Simulation summary

RaMnO(BO3) (Pnma) by r2SCAN+U+rVV10 → ΔHf -2.66 eV/atom
Sc2Zr3Co13 (No. 156) by DFT-r2SCAN → crystal density 7.76 g/cm³, formation energy with respect to competing phases 38 meV atom⁻¹, cohesive energy (E_coh) 5.01 eV/atom, electronic density of states at the Fermi level N(EF) 0.94 per eV per atom
CaZrCoSi (No. 129) by DFT-r2SCAN → excess volume of the spin-polarised over the non-spin-polarised state 2.71 %, magnetic deformation parameter (ΣM) 1.09 %
CrTiTaO6 (No. 102) by PBEsol+DMFT at 600 K, paramagnetic → largest instantaneous local magnetic moment along one axis from DMFT 3.08 Bohr magnetons, largest long-time local moment (z component, paramagnetic DMFT) 2.9 Bohr magnetons, paramagnetic DFT+DMFT gap 2.3 eV
Ba8Mn13Ge3O40 (P-1) by r2SCAN+U → ΔHf -2.25 eV/atom
NaBa2VO4(O2) (I4/mcm) by an optimally tuned hybrid with spin-orbit coupling → calculated E_gap 5.17 eV
PrIrAl4Si2 (No. 123) by DFT-PBE → ΔHf -0.60 eV/atom
TaFeAs4 (No. 8) by DFT-PBE → net magnetic moment μ 0.00 μB/atom